Computed values

formula  system  method  remark  EB(Cu 2p3/2) (EF = 0, calibrated to one experimental line) [eV]  Cu 2p3/2 binding energy shift relative to the substrate peak [eV]
bare Cu(110)  surface Cu atom (bonded to 7 Cu, and to C of the adsorbate; 0.1 Å above the adsorbate-free surface's top heavy atom) beside the adsorbed product of the step AlMe3 → AlMe2* + Me*, coverage 0.93 per nm²  RPBE ΔSCF on r2SCAN+rVV10 geometries  its lab check passed, but had no case like this; the product may have lower forms  932.54  -0.27